[r2SCAN] AuF₆GaSi [R3m, rhombohedral]: atomic volume = 16.2 Å3/atom
[r2SCAN+rVV10] NaTlBr4 [P212121]: net magnetic moment μ = 0.00 Bohr magnetons per atom
[r2SCAN+DMFT at 600 K with a fixed double counting, paramagnetic] NiPd6Tl [P4/mmm], double counting: fixed, bands: r2scan, kelvin: 600: paramagnetic DMFT band gap = 0.0 eV, effective mass enhancement from dynamical mean-field theory = 1.38, DMFT electronic specific heat coefficient per formula unit = 27.3 mJ/(mol K²), max. long-lived local moment mz (DMFT, PM phase) = 0.64 μ_B, max. local √⟨m_z²⟩ (DMFT) = 1.04 μ_B
[r2SCAN+rVV10] BiMnRhSe₄ [Pnma, orthorhombic]: net magnetic moment μ = 0.00 Bohr magnetons per atom
[r2SCAN+U] B₂CoCuO₅ [P1̄, triclinic]: atomic volume = 9.9 Å3/atom
[r2SCAN] CoN₅Ti₂Y₂ [P1̄, triclinic]: maximum on-site magnetic moment = 1.71 μ_B, E(lowest non-FM order) − E(FM) = -9 meV per magnetic atom
[r2SCAN+rVV10] tripotassium arsenide (K₃As) [P6₃/mmc, hexagonal]: net magnetic moment μ = 0.00 Bohr magnetons per atom
[r2SCAN] BaCu₂GeMn [P4/nmm, tetragonal]: compression modulus = 63 GPa
[r2SCAN+U] CrO₃Ti [P1̄, triclinic]: G = 97 GPa, tensile modulus = 252 GPa
[r2SCAN] Zr8CoPd8CuPb8 [P-42m]: maximum on-site magnetic moment = 1.82 μ_B, spontaneous magnetization = 0.00 T, absolute DOS spin polarization at EF = 0.00 %, E(lowest non-FM order) − E(FM) = -8.3 meV per magnetic atom
[r2SCAN] Gd₃In₅O₁₂ [P6̄m2, hexagonal]: ρ = 7.01 g/cm³, signed distance to the hull of all other phases (positive above) = 242 meV atom⁻¹, atomisation energy per atom = 5.22 eV/atom
[r2SCAN+rVV10] Hg2Zn3O5 [Pc]: calculated minimum direct energy gap = 1.12 eV
[r2SCAN] Ga2GeO5 [P-1]: ρ = 5.72 g/cm³, signed distance to the hull of all other phases (positive above) = 25 meV atom⁻¹, atomisation energy per atom = 4.93 eV/atom [measured: Ga2GeO5 (Pnnm): density 4.98 g/cm³]
[r2SCAN] CaLaCo2N2 [P-4m2]: atomic volume = 15.6 Å3/atom
[r2SCAN+rVV10] LaRhSe [P2₁3, cubic] (remark: the crystal is unstable): ΔE for loss of solid elemental Se = -1.31 eV per Se atom
[HSE06] lithium rhenate(VII) (LiReO₄) [I4̄3m, cubic]: calculated energy band gap = 6.00 eV